formula; symmetry; case; theory; remark; result
monoclinic La4SnSbSe2; P2/m; neutral Sb on the Se site (site 1 of 2), 32-atom cell; r2SCAN+D3(BJ); -; density of states within about 0.4 eV of the Fermi energy 0.287 states/eV per atom
triclinic Ga2Al2S2Te3Se; P1; -; DFT-PBEsol; -; enthalpy of formation -0.54 eV atom⁻¹
(010) monoclinic CaLa2HfO6 surface; P2_1/c; 11.9 Å film; DFT-HSE06; -; calculated VBM–CBM gap 4.52 eV
orthorhombic In2Al2NP3; Pmm2; As incorporated on the P sublattice (site 1 of 2), 1 in 12; r2SCAN+D3(BJ); -; energy of substitution 0.27 eV
Pt6Ir4AlCo; Amm2; -; MACE-MPA-0 (machine-learned potential); not the ground state; bulk modulus K 281 GPa
tetragonal Ti3FeCoZn; I4/mmm; -; DFT-r2SCAN; doubtful; "density of states within about 0.4 eV of the Fermi energy 0.604 states/eV per atom; DOS spin polarization near EF 33.18 %; largest on-site spin moment 1.622 μB"
rhombohedral Sn2BiTaO6; R3; Al incorporated on the Sn sublattice (site 2 of 2), 1 in 8; r2SCAN+rVV10; -; energy of substitution -1.41 eV
Ca2RuZn6; P-3m1; (0001) surface, 5.8 Å film; PBEsol+DMFT; -; "maximum PM-phase persistent d-shell moment 0.084 μB; maximum instantaneous local moment of a d shell 1.288 μB; quasiparticle mass renormalisation 1.038"
monoclinic Y7In2Se3; C2/m; -; mBEEF; doubtful: it includes the strain energy of another functional's geometry; energy of mixing ΔE_mix (reference states: In3Se and Y3Se, both in space group R-3m) -314.4 meV atom⁻¹
FrK2As; Fm-3m; (110) surface, 11.7 Å film; DFT-PBEsol; doubtful; workfunction 2.22 eV
cubic TiV2; Fd-3m; Nb incorporated on the Ti sublattice, 1 in 8; DFT-PBEsol; -; density of states within about 0.4 eV of the Fermi energy 1.969 states/eV per atom
Rh5NiAl6; Immm; -; LDA (VWN); doubtful: the average over energy may be far from the value at the Fermi level itself, and can even change the other way; density of states within about 0.4 eV of the Fermi energy 0.403 states/eV per atom